DFT results

The (Co_i–C_Si) defect complex in diamond cubic Si (charge 0, spin 1/2, about C2v symmetry, nucleus: Co with 9 Si at 2.34 to 2.66 Å, part of the defect and with the most spin) was studied in DFT-HSE06, where its net spin on the atom (in its Voronoi cell) equals 1.136 electrons, its net s spin on the atom (in its PAW sphere) equals 0.001 electrons, its net p spin on the atom (in its PAW sphere) equals -0.004 electrons and its net d spin on the atom (in its PAW sphere) equals 1.156 electrons.
Within DD-PBE0 on HSE06 geometries, the (Al_Si–Al_Si) defect complex in α-quartz SiO2 (charge -1, spin 1/2, about C1 symmetry, nucleus: Si with 4 O at 1.58 to 1.63 Å, 3.59 Å from the atom with the most spin) is found to have a net spin on the atom (in its Voronoi cell) of 0.000 electrons.
The point defect Ni_Hf in monoclinic HfO2 in P2_1/c, monoclinic (charge -2, spin 1, about C1 symmetry, nucleus: Ni with 4 O at 1.97 to 2.20 Å, part of the defect and with the most spin) was studied in r2SCAN on HSE06 geometries, where its net spin on the atom (in its Voronoi cell) equals 1.706 electrons.
Si on C's site next to interstitial H in 4H-SiC in P63mc (4H polytype, charge 0, spin 1/2, on the hexagonal site of C, about Cs symmetry, nucleus: Si with 1 H at 1.66 Å and 4 Si at 2.15 to 2.19 Å, part of the defect, 1.66 Å from the atom with the most spin) was studied in DFT-HSE06 (remark: this charge is never the stable one), where its net spin on the atom (in its Voronoi cell) equals 0.129 electrons, its net s spin on the atom (in its PAW sphere) equals 0.004 electrons, its net p spin on the atom (in its PAW sphere) equals 0.025 electrons and its net d spin on the atom (in its PAW sphere) equals 0.036 electrons.